Calculations on a short-circuited TiN(111)/Al0.67Sc0.33N(0001)/TiN(111) capacitor with a wurtzite film and Ti-terminated electrodes (8 cation planes thick, ordered alloy with zigzag chains of the rarer cation, rock-salt TiN strained to fit the film, single domain, with Si in place of all the outermost cations at its top interface, polarized toward the top interface) with PBEsol on r²SCAN+rVV10 geometries (remark: not checked against measurements; the electrode is strained by up to 5.6%) yield an out-of-plane electric field in the film (negative if it opposes the polarization) of 6.3 MV/cm.
With RPBE at r²SCAN's lattice, we obtain for the (Zr_Al + N_O) complex in corundum (alumina) (charge -1, C1 symmetry, local vibrational mode: the only one) (remark: its lab check passed, but had no case like this; may lie within the host's longitudinal optical band) a harmonic wavenumber of 913 cm-1.
Calculations on the reaction Rh(MeCp)(chd)* → Rh(cyclo[C(CH2)CHCHCHCH])(chd)* + H* on Rh(111) precovered with 7.6 CO per nm² (1.57 nm² cell, chd: 1,3-cyclohexadiene) with harmonic transition-state theory on optB88-vdW//rev-vdW-DF2 (remark: the same calculation in rev-vdW-DF2 missed its lab check on clean surfaces' barriers; any barrier to entering the layer is left out; may be too fast, as any rise to the separated fragments isn't counted) yield a log10 of the reaction probability per collision from the gas (300 °C, if the layer doesn't block it) of 0.0.
With r²SCAN, we obtain for Ga replacing Si near the interface of SiO2 on the polar GaN surfaces (1.3 Å into the amorphous SiO2 from interface 2, the N face, (000-1), of GaN against SiO2, at a site bonded to 1 N + 3 O) (remark: one site in one model; involves a charge at which the stack's own anions bond to each other; the same calculation in HSE06 missed its lab check) a transition level above valence band of GaN (+1/-1) of 0.52 eV.
Calculations on the reaction ZrCl4* + AlI2* → AlClI2* + ZrCl3* on Al-terminated D023-ZrAl3(110) with optB88-vdW//rev-vdW-DF2 (remark: this method puts whole depositions too far uphill) yield a reaction energy (each species adsorbed separately) of 0.56 eV.
With r²SCAN+rVV10, we obtain for the reaction O-Ta(NtBu)(NMe2)2* + NH3 → O-Ta(NtBu)(NH2)(NMe2)* + HNMe2 (co-reactant's ligand exchange; following O-H* + Ta(NtBu)(NMe2)3 → O-Ta(NtBu)(NMe2)2* + HNMe2; the grafted Ta is bonded to one O of the surface) on α-cristobalite SiO2(101) with a single-silanol density of 4.9 nm⁻² (1.63 nm² cell) (remark: not checked against measurements) an adsorption energy before reaction (negative if bound) of -0.75 eV, a reaction energy (from the separated reactants to the separated products) of 0.20 eV, a reaction energy (from the separated reactants to the separated products, at the best site found) of 0.11 eV, a reaction energy (from the separated reactants to the adsorbed products, before desorption) of -0.51 eV and a desorption energy of the gaseous product of 0.71 eV.
Calculations on layered hexagonal (held flat) GaN with Be on 25% of the cation sites and Si on 25% of the cation sites (stress-free, one quasi-random Ga24Be12Si12N48 cell) with PBEsol (remark: not checked against measurements) yield an energy relative to the wurtzite phase of 455.1 meV per formula unit.
Calculations on a Ga atom (bonded to 5 O; 2.83 Å from the defect) at an O vacancy holding one H (charge -1; as H on metal; the missing O was bonded to 1 In, 1 Ga and 1 Zn; nearest metals Zn at 2.2 Å, Ga at 2.2 Å, In at 2.5 Å, Ga at 2.8 Å and Zn at 3.1 Å) in amorphous indium gallium zinc oxide with an atomic ratio of In:Ga:Zn = 1:4:1 with r²SCAN (remark: not checked against measurements; a learned potential made the glass; it may ionize in a larger cell; metals trap two of the electrons, and in HSE06 such forms are almost never as stable as charge +1; without the cell's charged background, about 0.2 eV higher per unit of positive charge; with the core hole its sign may differ) yield an initial-state Ga 1s binding-energy shift (relative to its element's mean in the defect-free film) of 0.12 eV and an initial-state Ga 1s binding-energy shift (relative to the same atom without the defect) of 0.18 eV.